DFT results

The reaction Hf(NMe2)4 → Hf(NMe2)3* + NMe2* (Hf(NMe2)4 = tetrakis(dimethylamido)hafnium) at a full inhibitor layer of (dimethylamino)dimethyl(octyl)silane (bound by SiMe2(nOct)(NMe2) → SiC12H28N* + ½ H2; 1.9 per nm²), less one molecule per cell, on bare Ru(0001) slab (slab cell with a surface area of 1.57 nm²) was studied in optB88-vdW//r2SCAN+rVV10 (remark: not checked against measurements; the reference layer relaxed to a lower form), where its transition-state energy referenced to the reactants at infinite separation equals 0.61 eV, its reaction barrier from the adsorbed state equals 1.89 eV, its inhibitor-induced shift in transition-state energy (inhibited minus uninhibited surface, each at its best site) equals 3.17 eV and its adsorbed-product state energy with respect to the isolated reactants equals 0.25 eV.